trigonal Cd$_{6}$Zn$_{2}$S$_{2}$AsSe$_{5}$ (space group P3m1), far pair / GAM (remark: doubtful: it includes the strain energy of another functional's geometry) / interaction energy of the pair (negative for attraction) 0.009 eV
(110) orthorhombic InCu$_{3}$O$_{2}$ surface (space group Cmce), 6.9 Å film / PBEsol / theoretical smallest direct gap 0.458 eV
monoclinic ordered PdNiGe$_{1.25}$Si$_{0.75}$ (space group Pm), aluminum dopant on a nickel site (next to 5 Ge, 3 Ni, 1 Pd and 1 Si), 1 in 8 / r²SCAN / substitution energy 1.35 eV
ZrNbO4F (space group C2/m) / HSE06 / mean distance from Nb to its 4 nearest neighbours 1.833 Å
Pt2In3 (space group P-3m1), Y substituting for In (11-fold site), 1 in 18 / HSE06 / density of states within about 0.4 eV of the Fermi level 0.205 states/eV per atom
rhombohedral CoNi (space group R-3m) / PBEsol / net magnetic moment 1.10 μB/atom; vs expt.: CoNi (Fm-3m): saturation moment per atom = 1.2 μB (extrapolated to 0 K and infinite field, magnetic induction)
Be2SnPbSb4 (space group I-4) / PET-OMAD-S (machine-learned potential) / shear modulus (Hill average) 23.56 GPa / Young's modulus (Hill average) 60.86 GPa / highest zone-centre vibration of the computed cell 497.6 cm⁻¹ / energy of mixing from BeSnSb2 and BePbSb2 in the I-42d structure 0.667 meV/atom / Poisson's ratio (Hill average) 0.292 / longitudinal speed of sound in a polycrystal 3.607 km/s
tetragonal AgZn$_{2}$GaO$_{4}$ (space group I-42m), neutral missing zinc atom, 32-atom cell / r²SCAN / mean outward shift of the defect site's first shell of neighbours 0.137 Å / largest shift of a host atom 0.487 Å